LDA run on W2Ru4IrPt (Amm2, orthorhombic) finished: density of states within about 0.4 eV of the Fermi energy = 0.561 states/eV per atom
PET-OMAD-S (machine-learned potential) run on PdCu2Au2 (C2/m) finished: formation energy per atom = -0.1 eV atom⁻¹
HISS run on YIr4Ge6 (I-42m, tetragonal), (100) surface, 9.9 Å thin film (remark: doubtful: it includes the strain energy of another functional's geometry) finished: specific surface energy = 2.1 J/m^2
PBEsol run on Rb4CdCl6 (R-3c, rhombohedral), Cs_Rb (8-fold site), 1 in every 16 substituted finished: computed maximum gap around the Fermi energy = 4.021 eV, computed occupied-unoccupied gap = 4.021 eV
PET-OMat-S (machine-learned potential) run on Pd2Cu3Ag2 (Cm, monoclinic) finished: formation energy per atom = 0.0 eV atom⁻¹
AM05 run on V2W3N5 (Cm, monoclinic), Sb_W (site 2 of 3), 1 in every 9 substituted finished: density of states within about 0.4 eV of the Fermi energy = 0.276 states/eV per atom
r2SCAN+D3(BJ) run on LaTaN2O (Pmc21), Zr substituting for La (8-fold site), 1 in 8 finished: substitutional energy = 1.5 eV
r2SCAN+rVV10 run on Cs2CuMnI2Cl4 (Fmmm, orthorhombic) finished: formation energy per atom = -1.6 eV atom⁻¹
r2SCAN+SOC run on Ta4Nb3 (R-3m, rhombohedral), (0001) surface, 6.6 Å thin film finished: specific surface energy = 2.9 J/m^2
PBEsol run on Y6MnSn2, slab cut parallel to the (10-10) plane, roughly 14 angstroms thick, using the ordered phase's crystallographic axes finished: cell length a = 4.278 Å, unit cell dimension b = 8.058 Å, mean nearest-neighbour (NN) spacing = 3.017 Å, vertical distance between the top and bottom atoms = 12.11 Å
MS-PBEl run on La2Au3GaAl4 (P-4m2, tetragonal), neutral V_La, supercell size: 30 atoms, reference: pure elements (remark: doubtful: it includes the strain energy of another functional's geometry) finished: E_f = 4.4 eV
r2SCAN run on ZrAuGa (P63mc), (11-20) surface, 4.4 Å film finished: vacuum work function = 4.5 eV
PET-MAD-S 1.6 (machine-learned potential) run on TaRhCu2 (I-4m2, tetragonal), neutral V_Cu (site 1 of 2), supercell size: 36 atoms, reference: pure elements finished: E_f = 1.1 eV
HSE06+D3 run on Po2Bi2S (R-3m) finished: computed minimum direct energy gap = 0.232 eV
LDA run on PtSe4 (P21/c, monoclinic), two-dimensional (2D) nanosheet, 1L finished: density of states within about 0.2 eV of the Fermi energy = 0.470 states/eV per atom
HSE06 run on Sc2MnS4 (I41/amd, tetragonal), Y_Sc, 1 in every 8 substituted (remark: not the ground state; doubtful: it includes the strain energy of another functional's geometry) finished: substitutional energy = -0.3 eV
HSE06 run on ordered Ge0.375Si0.625 (P-4m2, tetragonal), Sn_Si (next to 2 Ge and 2 Si), 1 in every 20 substituted finished: computed maximum gap around the Fermi energy = 0.992 eV, computed occupied-unoccupied gap = 0.992 eV
vdW-DF-C09 run on Ir3PtGe4 (Pm, monoclinic), neutral V_Ir (site 1 of 3), supercell size: 32 atoms finished: density of states within about 0.4 eV of the Fermi energy = 0.321 states/eV per atom
SCAN+rVV10 run on Ti8C6SbAs (P2/m, monoclinic) finished: cell volume per atom = 12 Å³ per atom
optB88-vdW run on B2 TiRu (Pm-3m), Al substituting for Ru, 1 in 16 finished: density of states within about 0.4 eV of the Fermi energy = 0.402 states/eV per atom
SCAN+rVV10 run on ordered Ga0.5Al0.5Cl2 (P21/c, monoclinic), Se_Cl (site 2 of 4), 1 in every 16 substituted (remark: doubtful: it includes the strain energy of another functional's geometry) finished: substitutional energy = 2.5 eV
mBEEF run on Y3Cu3Al2In (Amm2, orthorhombic) (remark: doubtful: it includes the strain energy of another functional's geometry) finished: formation energy per atom = -0.5 eV atom⁻¹
r2SCAN+D3(BJ)-ATM run on CsRu2As2 (I4/mmm), (101) surface, 3.9 Å film finished: specific surface energy = 1.2 J/m^2
r2SCAN run on Sc3Ru2IrAl3 (P-62m, hexagonal), neutral V_Sc, supercell size: 27 atoms finished: mean outward NN displacement Δr around the defect = -0.032 Å, maximum displacement of a host atom from its unrelaxed position = 0.215 Å
PBEsol run on MoCu4 (I4/mmm, tetragonal), (110) surface, 5.4 Å thin film finished: density of states within about 0.2 eV of the Fermi energy = 0.766 states/eV per atom
MACE-MPA-0 (machine-learned potential) run on Sc6In2N (Fm-3m, cubic), neutral V_N, supercell size: 36 atoms, reference: pure elements finished: E_f = 4.5 eV
r2SCAN run on LaYTe2O2 (Aea2, orthorhombic) finished: cell volume per atom = 22 Å³ per atom
HSE06 run on YTaAl (P4/nmm, tetragonal), neutral V_Al, supercell size: 24 atoms, reference: pure elements (remark: doubtful: it includes the strain energy of another functional's geometry) finished: E_f = 2.7 eV
HISS run on La3Bi2S (P-3m1, trigonal), (11-20) surface, 4.5 Å thin film finished: vacuum work function = 2.9 eV
r2SCAN run on Hf2RuZn (P4/mmm) finished: cell length a = 3.230 Å, c = 6.638 Å
r2SCAN run on ordered NbW0.5Mo0.5 (P4/mmm, tetragonal) finished: cell volume per atom = 17 Å³ per atom
optB88-vdW run on RuPt4Cu2Al (P4/mmm, tetragonal), neutral V_Cu (next to 8 Pt and 4 Ru), supercell size: 32 atoms finished: density of states within about 0.4 eV of the Fermi energy = 0.942 states/eV per atom